DFT results

interstitial H at the (101) twin boundary in monoclinic HfO2 (charge -1, GB area of 0.82 nm² per solute atom) was studied in GGA-PBEsol (remark: not checked against measurements; no finite-size charge correction), where its segregation energy at the most stable site, relative to an interstitial site in bulk HfO2 (negative = favourable) equals -0.39 eV.